At the r2SCAN level, tetragonal Pd3Pt5Se8 (space group P-4) shows an average sound velocity v_m of 2.05 km/s, a highest acoustic velocity v_max over all propagation directions of 4.53 km/s, a slowest speed of sound in any crystal direction of 1.57 km/s, a Z_ac (polycrystalline) of 41.2 MRayl and an amorphous limit of the lattice thermal conductivity at 300 K from the Cahill model of 0.56 W m-1 K-1. At the r2SCAN level, Tc2Os7C (space group P-6m2) shows a ΔE_f of 0.0 eV per atom.